[r2SCAN + T-matrix] zinc-blende BP (F4̄3m), Al replacing B, neutral charge state (remark: not checked against measurements): resonant frequency of phonon–defect scattering = 6.1 THz
[HSE06-D3(BJ)//r2SCAN+rVV10] a-SiO₂ with 4.1 surface OH sites per nm², etch step (*O)3SiF + CH3F(g) → (*O)2SiF2 + *OCH3 (CH3F breaking the Si-O back bond), reacting Si: initial d(Si-F) = 1.58 Å, d(Si-O) = 1.60, 1.61, 1.63 Å, 1.63 Å bond broken, 1.45 nm² supercell (remark: one patch of a glass that a learned potential made; one site of one small amorphous model; the reference surface relaxed to a lower form; the surface is metastable, as it has a lower form): calculated band gap of the thin slab before the reaction step, including surface states = 7.35 eV, slab HOMO energy vs. vacuum before the reaction step = -9.27 eV, pre-reaction lowest unoccupied energy level of the slab with respect to vacuum = -1.92 eV, calculated thin-slab bandgap (transition state, surface states included) = 3.96 eV, calculated thin-slab band gap including surface states with the products adsorbed = 7.17 eV
[transition-state theory on rev-vdW-DF2//r2SCAN+rVV10] clean Ru(0001), reaction Ta(NMe2)5 → Ta(NMe2)4* + NMe2* (Ta(NMe2)5 = pentakis(dimethylamido)tantalum) at a full inhibitor layer of (dimethylamino)trimethylsilane (bound by SiMe3(NMe2) → SiC5H14N* + ½ H2; 1.9 per nm²), supercell area 1.57 nm², p_gas = 10 Pa (remark: not checked against measurements; a product has no bond to the surface, and might desorb; the inhibitors move aside, over an unknown barrier; the product can fall back, so it assumes a further step that takes 1 s; with estimated vibrations): log10 of net reaction events per site per second at 150 °C, disregarding competing reactions = -31.8, log10 of net reaction events per site per second at 250 °C, disregarding competing reactions = -27.0, log10 of net reaction events per site per second at 350 °C, disregarding competing reactions = -23.8
[RPBE ΔSCF on r2SCAN+rVV10 geometries] clean Rh(111), surface Rh atom (bonded to 9 Rh, and to Mo of the adsorbate; 0.1 Å above the adsorbate-free surface's top heavy atom) beside intact adsorbed MoF6, coverage 1.01 × 10¹⁴ cm⁻² (remark: its lab check passed, but had no case like this): binding energy Eb of the rhodium 3d5/2 level with respect to the Fermi energy after calibration to one experimental line = 307.36 eV, Rh 3d5/2 relative binding energy (substrate line set to zero) = 0.14 eV
[DD-PBE0 on r2SCAN+rVV10 geometries] rutile TiO₂ with 1 Be_Ti and 1 V_O per 8-f.u. cell, most stable of the configurations tested, unstressed, P1 space group (remark: not checked against measurements): calculated energy band gap = 3.87 eV
[PBEsol ΔSCF on r2SCAN+rVV10 geometries] bare β-Si₃N₄ (0001) surface, C atom (bonded to H and 2 C, and to N of the surface) of intact adsorbed pyridine, coverage 0.67 × 10¹⁴ cm⁻² (remark: not checked against measurements; the surface is metastable, as it has a lower form): core-level C 1s binding-energy shift (relative to C bonded to H and 2 C in gaseous pyridine, 1.39 and 1.39 Å from its heavy neighbours) = 0.56 eV
[r2SCAN+rVV10] polar orthorhombic (Pca21) Hf₀.₅Zr₀.₅O₂ with Al on 6.25% of the cation sites and compensating vacancies on 1.56% of the O sites, film orientation (111), 0% biaxial strain, Hf₁₅Zr₁₅Al₂O₆₃ simulation cell, one quasi-random structure: effective coordination number of aluminum = 5.0, mean bond length around Al = 1.898 Å, effective coordination number of hafnium = 6.6, mean bond length around Hf = 2.126 Å, effective coordination number of zirconium = 6.5, mean bond length around Zr = 2.134 Å
[HSE06 on r2SCAN geometries] a-InGaZnO₄ at a low density of 5.24 g/cm³, In atom (neighbours O at 2.05, 2.10, 2.11, 2.13 and 2.14 Å; nearest metal In at 3.19 Å; 3.24 Å from the defect) at interstitial H (charge 0; as H on metal; nearest metals Zn at 1.8 Å, Ga at 3.1 Å, Zn at 3.2 Å, In at 3.2 Å and In at 3.3 Å) (remark: a learned potential made the glass; this form is never the stable one in HSE06): s-orbital spin population in the atom's PAW sphere = -0.001 electrons, spin-up minus spin-down p occupancy of the atom's PAW sphere = -0.001 electrons, d-projected spin population within the atomic PAW sphere = 0.000 electrons
[rev-vdW-DF2//r2SCAN+rVV10] H₂/Si(100)-(2×1)-Cl (one Cl bonded to each dimer atom), 0.85 intact molecules per nm² (remark: not checked against measurements): adsorbate binding energy Eb (more negative = stronger binding) = -0.04 eV
[transition-state theory on r2SCAN+rVV10] amorphous Al₂O₃ film surface with an areal OH density of 7.2/nm², reaction Mo(CO)6 → Mo(CO)5* + CO at a full inhibitor layer of trichloro(propyl)silane (bound by Si(nPr)Cl3 + H* → SiC3H7Cl2* + HCl; 2.7 per nm²), supercell area 1.11 nm², p_gas = 10 Pa (remark: not checked against measurements; a higher saddle may lie on the way; one patch of a glass that a learned potential made; the slab has a lower form; with estimated vibrations): Arrhenius parameter Ea for the rate constant from the adsorbed state at 250 °C = 3.56 eV, base-10 logarithm of the Arrhenius A factor for reaction from the adsorbed precursor state in s⁻¹ at 250 °C = 12.3, lg(k/s⁻¹) for the reaction starting from the adsorbed state, 250 °C = -22.0, lg(k_rev/s⁻¹), T = 250 °C = 9.1, log10 of the reaction probability per surface collision at 250 °C = -32.6
[ωB97M-V//ωB97X-D3(BJ)] gas-phase dissociation As(NMe2)⁺ → As⁺ + NMe2 (remark: not checked against measurements; an atom's spin-orbit lowering may be too small): ΔE_diss(0 K) = 4.99 eV
[ωB97X-D3(BJ)] gaseous WHF3, name: trifluorohydridotungsten: distance between W and H = 1.671 Å, tungsten–fluorine distance (centre to ligand) = 1.868 Å, angle F-W-F = 118 degrees, minimum bond angle θ(F–W–H) = 98 degrees, max. bond angle F-W-H = 99 degrees
[r2SCAN+rVV10] antipolar Pbca phase of ZrO₂ with Sc substituted on 18.8% of the cation sites and 4.69% of the O sites vacant for charge compensation, σ = 0, single SQS configuration, Zr₂₆Sc₆O₆₁ (remark: not checked against measurements; a more distorted form of the stress-free polar phase is lower): energy above the polar orthorhombic phase (Pca2_1) = -28.0 meV per formula unit
[r2SCAN+rVV10] slab model of the monoclinic HfO₂ (011) surface (P21/c, free-standing, 8 cation layers), under -1.5% biaxial strain, clean surfaces (remark: not checked against measurements; the k-mesh can miss a band edge): mean electron affinity χ of the two faces, referenced to the bulk conduction band minimum = 2.56 eV
[r²SCAN] asymmetric Σ5 (670)/(92̄0) [001] tilt boundary in fcc copper (remark: not checked against measurements): work of separation of the interface = 2.76 J/m2
[rev-vdW-DF2] Si-terminated NbSi₂(101̄2) slab with Mo substituted at one Si site 0.4 Å below the surface (remark: this method missed its lab check on pure metals): E_sub (Mo replacing Si, solid Mo and Si as references) = 2.27 eV, segregation energy E_seg with respect to the same type of site at a depth of 4.1 Å (negative if this site is favoured) = 0.06 eV
[RPBE//r2SCAN+rVV10] GaF₃(011̄2) slab at its fivefold-coordinated site, reaction Ga* + 3 F* + 3 Si(CH3)3(OCH3)(g) → Ga vacancy + Ga(OCH3)3(g) + 3 SiF(CH3)3(g) at a top Ga atom (originally bonded to 5 F), 2.01 nm² supercell (remark: r2SCAN+rVV10 missed its lab check on which materials etch): energy change of the overall reaction per etched atom = 1.42 eV
[RPBE//rev-vdW-DF2] decomposition of adsorbed HCl to Cl and H adatoms over Ru/Si-terminated RuSi(110) (CsCl prototype) (remark: the reactant is unbound in this method, so this means little): forward activation barrier from the adsorbed reactant = 0.15 eV
[HSE06] O-site N near the a-Al₂O₃/a-InGaZnO₄ interface, 2.7 Å from interface 2 on the amorphous InGaZnO₄ side (remark: one site in one model; one charge is only metastable; the glass itself may hold the carrier; includes a wider rearrangement of the stack; this method missed its lab check): +1/0 trap level above the valence band edge of amorphous InGaZnO₄ = 2.71 eV
[HSE06 on r2SCAN+rVV10 geometries] a (111) superlattice of perovskite SrTiO3 and BaTiO3, 1 and 1 cation planes in turn, stress-free, space group R3m (remark: not checked against measurements): calculated energy band gap = 3.63 eV
[r2SCAN-D4//ωB97X-D3(BJ)] vapor-phase Ir(NO) splitting into one iridium atom and NO (remark: not checked against measurements; includes a large, rough spin-orbit shift): D_0 = 3.18 eV
[HSE06] ZnO, Zn self-interstitial paired with N replacing O, charge +2, spin 1/2, about C1 symmetry, nucleus: Zn with 3 O at 1.85 to 2.20 Å, 1 N at 1.97 Å and 2 Zn at 2.48 to 2.67 Å, 1.97 Å from the atom with the most spin (remark: the isotropic part lacks core polarization): ⁶⁷Zn HFC tensor eigenvalue of least magnitude = -19.7 MHz, intermediate-magnitude principal value of the ⁶⁷Zn hyperfine tensor = -21.5 MHz, principal component of A(⁶⁷Zn) with the largest absolute value = -26.0 MHz
[RPBE//rev-vdW-DF2] atomic N adsorbed on Si-terminated CoSi2(111) (remark: the same calculation in rev-vdW-DF2 missed its lab check; the surface itself rearranges): reaction energy of formation from gaseous NH₃ and gaseous H₂ = 1.77 eV
[r2SCAN-D4//ωB97X-D3(BJ)] the gas-phase dissociative ionization e⁻ + AlCl2Br → AlCl2 + Br⁺ + 2 e⁻ (remark: not checked against measurements): thermochemical threshold at 0 K = 16.00 eV